At the r2SCAN level, orthorhombic zinc telluride(100) [Pmmn, #59] (8.6 Å thick) shows a theoretical band gap Eg of 2.26 eV. In experiments on bulk ZnTe (phase not stated), the band gap is 2.25 eV (direct, mainly room-temperature values).
At the r2SCAN level, tetragonal Ca1 Ni4 Sn6(100) [I4̄2m, #121] (10.1 Å thick) shows a theoretical band gap Eg of 0.00 eV.
At the HSEsol+SOC level, a (001) film of Ca4LaSe5 (about 15 Å thick ({100} on the underlying cubic axes)) shows a theoretical band gap Eg of 0.00 eV.
At the N12-SX level, orthorhombic C1 Li1 N1 S1(010) [Pnma, #62] (9.1 Å thick) shows a theoretical band gap Eg of 5.16 eV.